Computed values

## monoclinic In3GaAl2P4As2 (Cm, monoclinic)
HSE06 results
calculated bandgap energy: 1.84 eV

## CsRbLi2Zn2O4 (C222), +2% uniaxial strain along [001], other dimensions held
DSH results
calculated bandgap energy: 5.60 eV

## Ta2CoRu5 (I4/mmm), at 1.5 GPa
HSE06 results
calculated bandgap energy: 0.00 eV

## Ir2RhAl3 (Cmmm), +2% biaxial strain in the (001) plane
PBEsol results
calculated bandgap energy: 0.00 eV